Simulation summary

Within DFT (PBEsol), the trigonal Co₂Ga₂Ge (101̄0) surface in P3̄m1 (slab thickness = 3.4 Å) is found to have a specific surface energy of 1.99 J m⁻². Zn substituting for Cd in Cs3CdBr5 in I4/mcm (1 in 4) was studied in DFT (PBEsol), where its substitution energy E_sub equals -0.29 eV.